Formula	Symmetry	System	Functional	Calculated band gap [eV]	lab value
Ba<sub>2</sub>Ca<sub>2</sub>AsBiS	I4mm, tetragonal	-	rSCAN	0.7	-
TeO<sub>2</sub> (tellurium dioxide)	Ima2, orthorhombic	+3% shear strain between [001] and [100]	MS-B86bl	3.0	unstrained TeO2 (amorphous): optical gap = 3.79 eV (UV optical absorption)